Computed values

formula, space group, system, functional, remark, result, experimental value
K2AgVS4, C2/c, "neutral S interstitial, 32-atom cell, from the pure elements", DFT-LDA, doubtful: it includes the strain energy of another functional's geometry, defect formation enthalpy ΔHf 0.28 eV, -
rhombohedral Cd3ZnSTe3, "R3m, rhombohedral", -, GGA-PBEsol, doubtful: the gap is so narrow that the bands may be inverted, directional harmonic mean hole mass ⟨1/mh*⟩⁻¹ 0.126 m0, -
orthorhombic SrZn, "Pnma, orthorhombic", "neutral Zn vacancy (V_Zn), 32-atom host supercell", DFT-LDA, -, density of states within about 0.4 eV of the Fermi energy 0.888 states/eV per atom, -
orthorhombic Ru5NiIr5Co, "Imm2, orthorhombic", -, GGA-PBEsol, -, density of states within about 0.4 eV of the Fermi energy 1.069 states/eV per atom; spin polarization near the Fermi level -3.53 %; maximum site-projected spin moment 0.697 μ_B; enthalpy of mixing ΔH_mix from the Immm end members Ru5Ir6Co and Ru5Ni6Co 8.824 meV per atom, -
LaY2ScP4, P2/m, "neutral Sc vacancy, 32-atom cell", AM05, -, density of states within about 0.4 eV of the Fermi energy 0.363 states/eV per atom, -
RhGaSe3, -, 2D sheet, HSE06 hybrid DFT, -, calculated widest gap in the density of states around EF 1.616 eV; calculated E_LUMO − E_HOMO 1.616 eV, -
Sr4Pd4Au4As4Bi3Sb, I4mm, -, HSE06 hybrid DFT, -, density of states within about 0.4 eV of the Fermi energy 0.353 states/eV per atom; enthalpy of mixing ΔH_mix from the P4/nmm end members SrPdAuAsSb and SrPdAuAsBi -2.763 meV per atom, -
InGa6AlSb8, P1, "neutral In-on-Ga antisite (site 6 of 6), 32-atom cell, from the pure elements", MACE-MPA-0 (machine-learned potential), -, defect formation enthalpy ΔHf 0.12 eV, -
Ta4Te5S3, Pm, -, rev-vdW-DF2, -, mean S–neighbor distance (3 nearest neighbors) 2.465 angstrom; mean Te–neighbor distance (3 nearest neighbors) 2.808 angstrom, -
monoclinic Sc4Te3Se3, "C2, monoclinic", -, AM05, doubtful: it includes the strain energy of another functional's geometry, heat of formation -1.43 eV atom⁻¹, -
RuNi2Ga3, P4/mmm, -, MACE-MPA-0 (machine-learned potential), -, heat of formation -0.37 eV atom⁻¹, -
rhombohedral HfWTi3C5, "R3m, rhombohedral", "neutral Ti-on-Hf antisite (Ti_Hf), 40-atom simulation cell, with respect to the elemental phases", r2SCAN+SOC, doubtful: it includes the strain energy of another functional's geometry, defect formation enthalpy ΔHf -0.02 eV, -
tetragonal Ti2MnRh2CuGa2, "P-4m2, tetragonal", "neutral Rh-on-Cu antisite (Rh_Cu), 32-atom simulation cell, with respect to the elemental phases", SevenNet-0 (machine-learned potential), -, defect formation enthalpy ΔHf -1.21 eV, -
rhombohedral AuCu2Sn4, "R-3m, rhombohedral", -, GGA-PBEsol, -, B0 84 GPa, -
monoclinic cesium tetraiodomercurate, "P2_1, monoclinic", "neutral Cs self-interstitial (Cs_i), 28-atom host supercell", HSE06 hybrid DFT, doubtful, total spin magnetic moment of the cell 1 μ_B, -
monoclinic Na2LaSbTe2S2, "P2/m, monoclinic", -, r2SCAN meta-GGA, -, D_calc 4.427 g/cm^3; nearest-neighbor distance averaged over all atoms 2.945 angstrom; a-axis lattice constant 7.544 angstrom; b lattice parameter 4.310 angstrom; c 7.701 angstrom; angle between the a and c axes of the conventional cell 110.3 degrees, -
(110) rutile-type ruthenium dioxide surface, -, t_film = 15.8 Å, HSEsol, -, WF 5.90 eV, RuO2 (P42/mnm): work function = 5 eV
triclinic ScSb3Se4Te2, "P1, triclinic", "neutral Sb vacancy (V_Sb) (site 3 of 3), 30-atom simulation cell, with respect to the elemental phases", SevenNet-0+D3(BJ) (machine-learned potential), -, defect formation enthalpy ΔHf 1.10 eV, -
(110) monoclinic CaMgF4 surface, "C2/c, monoclinic", t_film = 9.6 Å, HISS, -, calculated band gap 8.90 eV, -
(10-10) hexagonal CaCdPb surface, "P-62m, hexagonal", t_film = 6.7 Å, GGA-PBEsol, -, surface energy 0.87 J/m^2, -
rhombohedral InAu2Sb, "R-3m, rhombohedral", -, GGA-PBEsol, without LO-TO splitting, ω_max(Γ) 125 cm-1, -
rhombohedral Cs4BeAsP, "R3m, rhombohedral", -, HSE06 hybrid DFT, -, θD^el 125.9 K, -
hexagonal PdCoGe, "P-62m, hexagonal", "neutral Ge vacancy (V_Ge) (next to 3 Co, 2 Ge and 6 Pd), 27-atom simulation cell, with respect to the elemental phases", MACE-MPA-0 (machine-learned potential), not the ground state, defect formation enthalpy ΔHf 0.92 eV, -
InAl4PAs4, Cm, -, GGA-PBEsol, without LO-TO splitting, ω_max(Γ) 410 cm-1, -
NbMo3SSe7, P3m1, "neutral Mo vacancy (site 2 of 3), 36-atom cell, from the pure elements", r2SCAN meta-GGA, doubtful: it includes the strain energy of another functional's geometry, defect formation enthalpy ΔHf 5.64 eV, -
triclinic Al2PAs, "P-1, triclinic", -, HSE06 hybrid DFT, -, density of states within about 0.4 eV of the Fermi energy 0.140 states/eV per atom, -
(010) monoclinic KTlO surface, "C2/m, monoclinic", t_film = 7.2 Å, r2SCAN meta-GGA, -, surface energy 0.31 J/m^2, -
tetragonal lead titanate, "P4mm, tetragonal", "Er substitutional on Ti (Er_Ti), 1 of 8 replaced", GGA-PBEsol, doubtful, total spin magnetic moment of the cell 3.849 μ_B; maximum site-projected spin moment 3.000 μ_B, -
In6N5As, P31m, "neutral In vacancy (site 3 of 3), 36-atom cell, from the pure elements", DFT-LDA, doubtful: it includes the strain energy of another functional's geometry, defect formation enthalpy ΔHf 3.66 eV, -
(11-20) trigonal Pt2Ni3Sn4 surface, "P3m1, trigonal", t_film = 4.2 Å, HSE06 hybrid DFT, doubtful: it includes the strain energy of another functional's geometry, surface energy 1.18 J/m^2, -
La2Rh4InSn3, P-4m2, "neutral In-on-Sn antisite (4-fold site), 30-atom cell", rev-vdW-DF2, -, density of states within about 0.4 eV of the Fermi energy 0.744 states/eV per atom, -
(110) cubic Sr2RuH6 surface, "Fm-3m, cubic", t_film = 5.3 Å, r2SCAN meta-GGA, -, surface energy 0.75 J/m^2, -